Simulation summary

Within hybrid DFT (HSE06), the (110) surface of Hg2SeTe (space group I-42d) (4.5 Å film) is found to have a computed band-gap energy of 1.9 eV.